Calculations on Sc₂Se₃ in Fddd (+1% isotropic strain within the (001) plane) with SG4 yield a V/N of 23.5 Å3/atom.
With DFT-PBEsol, we obtain for YCoIn5 in P4/mmm (+0.8% uniaxial strain along [001]) a V/N of 21.4 Å3/atom.
With PET-OMat-S (machine-learned potential), we obtain for RhIn₂ in Fmmm a modulus of rigidity (Hill average) of 34.87 GPa, an E_Hill of 92.37 GPa, a ΔE relative to Fm-3m of -17.05 meV per atom, a Hill-averaged Poisson ratio of 0.324, a longitudinal wave velocity of the polycrystalline aggregate of 3.994 km s⁻¹ and an aggregate shear-wave velocity VS of 2.036 km s⁻¹.
With hybrid DFT (HSE06), we obtain for ScRhSnAl₄ in P4/mmm a ΔHf of -0.67 eV atom⁻¹.
With DFT (r2SCAN), we obtain for SbGaH₆ in Fm-3m a mass density of 3.155 g cm⁻³, an average nearest-neighbor distance of 1.801 angstrom, a lattice parameter a of 7.464 angstrom and an average distance from the H site to its first coordination shell of 1.780 angstrom.
Calculations on LaY₂Fe₉ in R-3m with SOGGA yield a total magnetic moment per atom of 1.30 μB/atom.
With LAK, we obtain for BeAs2 in C2/c (-1.6% biaxial strain in the (001) plane) (remark: doubtful) an electron band mass of 0.41 m_0.
With SevenNet-0 (machine-learned potential), we obtain for PtNiAl₂ in Fm-3m a lowest zone-center optical phonon frequency (negative if imaginary) of 10.86 1/cm.
Calculations on C12H16Cl2AuN4O2 in P-1 (+0.8% biaxial strain in the (001) plane) with HSE06+D3(BJ) yield a V/N of 10.3 Å3/atom.
With hybrid DFT (HSE06), we obtain for Ba₂CaRuS₆ in I4/m a computed direct band gap of 1.673 eV.
Calculations on Ni₃Ga in I4/mmm with DFT-PBEsol yield an elastic tensor component C13 of 189.9 GPa, an elastic tensor component C33 of 243.3 GPa, an elastic tensor component C44 of 126.4 GPa, a Hill-averaged Poisson ratio of 0.337, a longitudinal wave velocity of the polycrystalline aggregate of 5.757 km s⁻¹ and an aggregate shear-wave velocity VS of 2.854 km s⁻¹.
Calculations on Zr₂PdNi₃Al₂ in P3m1 with DFT-PBEsol yield a V/N of 14.9 Å3/atom.